Calculated properties

We ran PBEsol on a substitutional copper impurity at the tungsten site (Cu_W) in beta-WP2 (substitution level 1/12) and found that its ΔE_sub is 2.62 eV. When a substitutional copper impurity at the cadmium site (Cu_Cd) (site 1 of 3) in MgCd3Hg3S7 (space group #1) (substitution level 1/6) is calculated with r2SCAN+rVV10, the ΔE_sub is 1.63 eV. We ran r2SCAN+D4 on a substitutional antimony impurity at the silicon site (Sb_Si) in Cd4SiSe6 (space group #9) (substitution level 1/4) (remark: doubtful: it includes the strain energy of another functional's geometry) and found that its ΔE_sub is 2.23 eV. We ran mBEEF on a substitutional germanium impurity at the silicon site (Ge_Si) in wurtzite-stannite Ag2ZnSiS4 (substitution level 1/4) (remark: doubtful: it includes the strain energy of another functional's geometry) and found that its ΔE_sub is 1.03 eV. We ran r2SCAN on Na substituting for Si in Si (space group Ia-3) (1 in 64) (remark: doubtful) and found that its ΔE_sub is 2.27 eV. When a substitutional nitrogen impurity at the phosphorus site (N_P) in Sc2PAs (space group #166) (substitution level 1/13) is calculated with r2SCAN, the ΔE_sub is 0.88 eV. When a substitutional bismuth impurity at the arsenic site (Bi_As) in Rh2Ni2AsP (space group #99) (substitution level 1/4) is calculated with HSE06 (remark: doubtful: it includes the strain energy of another functional's geometry), the ΔE_sub is 2.24 eV. When a substitutional gallium impurity at the cobalt site (Ga_Co) in Ca2CoC2N2 (space group #72) (substitution level 1/4) is calculated with LDA, the ΔE_sub is 2.83 eV. When a substitutional lanthanum impurity at the strontium site (La_Sr) (14-fold site) in Sr5Al6 (space group #187) (substitution level 1/20) is calculated with PET-OMat-S (machine-learned potential), the ΔE_sub is -0.59 eV. When a substitutional zirconium impurity at the platinum site (Zr_Pt) in pyrite-type PtN2 (substitution level 1/8) is calculated with r2SCAN, the ΔE_sub is -2.45 eV. We ran HSE06 on a substitutional bismuth impurity at the niobium site (Bi_Nb) (6-fold site) in Ba5Nb4O15 (space group #164) (substitution level 1/4) (remark: doubtful: it includes the strain energy of another functional's geometry) and found that its ΔE_sub is 7.88 eV. When a substitutional lutetium impurity at the tin site (Lu_Sn) in kesterite Cu2ZnSnSe4 (substitution level 1/4) is calculated with PBEsol, the ΔE_sub is -2.26 eV. We ran rev-vdW-DF2 on a substitutional germanium impurity at the ruthenium site (Ge_Ru) in orthorhombic RuB2 (substitution level 1/8) (remark: doubtful: it includes the strain energy of another functional's geometry) and found that its ΔE_sub is 4.69 eV. We ran LDA on a substitutional phosphorus impurity at the arsenic site (P_As) in Sc4AsTe3 (space group #65) (substitution level 1/4) (remark: doubtful: it includes the strain energy of another functional's geometry) and found that its ΔE_sub is -0.41 eV. When Pb substituting for Mg in MgYAu2 (space group P63/mmc) (1 in 8) is calculated with LDA (remark: doubtful: it includes the strain energy of another functional's geometry), the ΔE_sub is 0.88 eV. When a substitutional niobium impurity at the hafnium site (Nb_Hf) (site 1 of 2) in Hf4ZnC2Sb (space group #187) (substitution level 1/16) is calculated with PBEsol, the ΔE_sub is 0.62 eV.